Computed values

Q: What does r2SCAN give for ScHf$_{6}$TaGe$_{16}$ [P1]?
A: The volumetric mass density is 9.64 g/cm³, the signed distance to the hull of all other phases (positive above) is 30 meV atom⁻¹, the cohesive energy is 5.12 eV per atom and the total density of states (TDOS) at E$_{F}$ is 0.27 per eV per atom.

Q: What does r2SCAN give for the (21-30) surface of Pt4InSn3 [P63/mmc]?
A: The surface energy is 1.1 J/m2.

Q: What does HSE06+D3 give for SrCaPI [R3m]?
A: The computed band gap is 2.2 eV.

Q: What does r2SCAN+rVV10 give for Cr$_{3}$O$_{5}$ [Cmcm]?
A: The max. atomic moment is 2.20 Bohr magnetons, the volume magnetization μ$_{0M}$ is 1.10 T, the absolute value of the spin polarization at E$_{F}$ is 100 % and the E(lowest non-FM order) − E(FM) is 12 meV per magnetic atom.

Task: estimate the r2SCAN result for Ce$_{2}$Y [P6/mmm].
Answer: volumetric mass density 6.47 g/cm³, cohesive energy 3.95 eV per atom and total density of states (TDOS) at E$_{F}$ 1.504 per eV per atom

Q: What does r2SCAN+rVV10 give for the (10$\bar{1}$) surface of thallous tungstate [P$\bar{1}$]?
A: The ionisation energy is 5.6 eV.

Q: What does r2SCAN give for Al2Si2O7 [P21/c]?
A: The modulus of rigidity (G) is 88 GPa and the Young modulus is 221 GPa.

Q: What does r2SCAN+rVV10 give for TaNi$_{5}$TeSe [Cmmm]?
A: The total magnetic moment per atom is 0.0 μ_B/atom.